First-principles data

HfSTe (space group P3m1), two-dimensional crystal, 3 layers; LDA (VWN); near-Fermi-level density of states (DOS, window half-width ≈ 0.2 eV): 0.246 states/eV per atom
Zr₃RuW₂Si₃, slab model of the (010) surface, about 12 Å thick ({10-10} on the underlying hexagonal axes); GGA-PBE; near-Fermi-level density of states (DOS, window half-width ≈ 0.2 eV): 0.770 states/eV per atom
GeSb2Te4 (space group R-3m), (10-11) surface, 11.0 Å film; GGA-PBE (remark: doubtful); near-Fermi-level density of states (DOS, window half-width ≈ 0.2 eV): 0.247 states/eV per atom
CdPb (space group P-6m2); GGA-PBE; near-Fermi-level density of states (DOS, window half-width ≈ 0.2 eV): 0.452 states/eV per atom